Calculated properties

Calculations on Fe1 Ru2 Sn1 (Fm-3m) with r2SCAN yield an elastic Debye temperature of 417.3 K.